{"formula": "InRh₂Mn", "sg": "P4/mmm, no. 123", "case": "ε_biaxial = -1%, strain plane (001)", "xc": "PBEsol", "average DOS within approximately ±0.4 eV of the Fermi level [states/eV per atom]": 0.625, "spin polarization ratio near the Fermi energy [%]": 63.92, "max. atomic spin moment ms [μB]": 3.520}
{"formula": "Al₆Ni₃PtCo₂ (100) surface", "sg": "P2/m, no. 10", "case": "slab thickness = 18.3 Å", "xc": "HSE06", "average DOS within approximately ±0.2 eV of the Fermi level [states/eV per atom]": 0.264, "spin polarization ratio near the Fermi energy [%]": 4.18, "max. atomic spin moment ms [μB]": 1.728}
{"formula": "Cr₃W", "sg": "Fm-3m, no. 225", "case": "neutral W-on-Cr antisite (W(Cr)) (next to 8 Cr), 32-atom supercell", "xc": "r2SCAN", "remark": "doubtful", "spin polarization ratio near the Fermi energy [%]": -19.15, "max. atomic spin moment ms [μB]": 2.241}
{"formula": "In2S3", "sg": "R-3c", "case": "(11-20) surface, 6.6 Å film", "xc": "r2SCAN", "E_vac − E_CBM [eV]": 5.2}
{"formula": "Ir₂WV", "sg": "Imma, no. 74", "xc": "PET-OMat-S (machine-learned potential)", "formation enthalpy [eV/atom]": -0.3}
{"formula": "Ga₃In₃P₅As", "sg": "P3m1, no. 156", "case": "neutral missing P atom (v(P)) (site 4 of 5), 36-atom supercell", "xc": "LDA", "remark": "doubtful: the moment doesn't fit the electron count, so bands are partly filled on this k-mesh", "total magnetic moment per cell [μB]": 0.618, "max. atomic spin moment ms [μB]": 0.042}
{"formula": "Cs₄HF₂Br", "sg": "Pmmm, no. 47", "xc": "HSE06", "calculated energy band gap [eV]": 4.3}
{"formula": "SnPb₂STe₂ (11-20) surface", "sg": "P-3m1, no. 164", "case": "slab thickness = 4.4 Å", "xc": "HSE06", "calculated minimum direct energy gap [eV]": 1.755}
{"formula": "face-centered tetragonal In", "case": "Li on a lattice site (Li(In)), 1 out of 32", "xc": "PBEsol", "remark": "doubtful: the k-mesh, or the interpolation on it, may be too coarse", "lattice constant a [Å]": 3.177, "cell parameter along the c axis [Å]": 4.999}
{"formula": "Al₃PdZr₂", "sg": "P6₃/mmc, no. 194", "xc": "HSE06", "average DOS within approximately ±0.4 eV of the Fermi level [states/eV per atom]": 0.675}
{"formula": "BiSc₅ (010) surface", "sg": "Cmmm, no. 65", "case": "slab thickness = 13.9 Å", "xc": "PBEsol", "average DOS within approximately ±0.2 eV of the Fermi level [states/eV per atom]": 2.092}
{"formula": "GaIn₅N₄Sb₂", "sg": "Cm, no. 8", "case": "As dopant on a N site (As(N)) (site 3 of 4), As doping level: 8.33%", "xc": "r2SCAN+SOC", "average DOS within approximately ±0.4 eV of the Fermi level [states/eV per atom]": 0.123}
{"formula": "IrBa₂O₃ (100) surface", "sg": "Immm, no. 71", "case": "slab thickness = 7.7 Å", "xc": "BEEF-vdW", "average DOS within approximately ±0.2 eV of the Fermi level [states/eV per atom]": 0.934}
{"formula": "ordered Sc₀.₆₂₅Al₀.₃₇₅N", "sg": "P4mm, no. 99", "case": "neutral Al-on-Sc antisite (Al(Sc)) (site 1 of 4), 32-atom supercell, elemental reference states", "xc": "SevenNet-l3i5 (machine-learned potential)", "formation energy [eV]": 2.0}
{"formula": "Zn₁₁PdZr", "sg": "P-1, no. 2", "case": "neutral missing Zn atom (v(Zn)) (next to 10 Zn), 26-atom supercell", "xc": "PBEsol", "average DOS within approximately ±0.4 eV of the Fermi level [states/eV per atom]": 0.366}
{"formula": "AuCo₂Zr₂", "sg": "P4/mbm, no. 127", "xc": "LDA", "average DOS within approximately ±0.2 eV of the Fermi level [states/eV per atom]": 0.934}
{"formula": "FeVTa₂", "sg": "P4/mmm, no. 123", "case": "Zn dopant on a Fe site (Zn(Fe)), 1 out of 8", "xc": "r2SCAN", "remark": "doubtful", "average DOS within approximately ±0.4 eV of the Fermi level [states/eV per atom]": 0.853, "spin polarization ratio near the Fermi energy [%]": 10.25, "total magnetic moment per cell [μB]": 3.433, "max. atomic spin moment ms [μB]": 1.557}
{"formula": "ZnBaGe", "sg": "P6₃/mmc, no. 194", "xc": "PBEsol", "formation enthalpy [eV/atom]": -0.5}
{"formula": "BiPd₃", "sg": "Pmma, no. 51", "case": "Mg dopant on a Bi site (Mg(Bi)) (site 2 of 2), 1 out of 8", "xc": "r2SCAN+D3(BJ)", "ΔE_sub [eV]": -0.9}
{"formula": "AlCrTi₄C₂", "sg": "P-6m2, no. 187", "case": "Mg dopant on a Ti site (Mg(Ti)) (site 1 of 2), Mg doping level: 25%", "xc": "HSE06", "remark": "doubtful: the cell isn't fully relaxed", "average DOS within approximately ±0.4 eV of the Fermi level [states/eV per atom]": 0.425, "spin polarization ratio near the Fermi energy [%]": 7.50, "total magnetic moment per cell [μB]": 4.004, "max. atomic spin moment ms [μB]": 4.259}
{"formula": "SnCu₂S₂Se", "sg": "Cm, no. 8", "case": "neutral Sn-on-Se antisite (Sn(Se)), 36-atom supercell, elemental reference states", "xc": "SOGGA", "formation energy [eV]": 0.8}
{"formula": "Mg2Mo3O8", "sg": "P63mc", "case": "La substituting for Mo, 1 in 6", "xc": "SCAN", "remark": "doubtful: it includes the strain energy of another functional's geometry", "ΔE_sub [eV]": -0.3}
{"formula": "NiPd₂Pt₃Co₄", "sg": "P4/mmm, no. 123", "xc": "MACE-MPA-0 (machine-learned potential)", "C44 [GPa]": 121.4, "Hill-averaged Poisson ratio": 0.304, "longitudinal sound velocity vl (polycrystalline) [km s⁻¹]": 4.933, "transverse wave speed cT in a polycrystalline solid [km s⁻¹]": 2.618, "elastic-constant Debye temperature TD [K]": 366.1}
{"formula": "Al₄InSc₃N₈", "sg": "Pm, no. 6", "xc": "HSE06", "formation enthalpy [eV/atom]": -1.4}